Calculated properties

ordered HfSi$_{0.5}$Ge$_{0.5}$ (Pmn2$_{1}$) | LDA | electronic density of states near the Fermi level (within about 0.4 eV) 0.277 states/eV per atom
TiW$_{2}$ (P-3m1) | r²SCAN+rVV10 | ρλ figure of merit for basal-plane transport 6.744 10⁻¹⁶ Ω m² | c-axis resistivity–mean free path product 7.545 10⁻¹⁶ Ω m²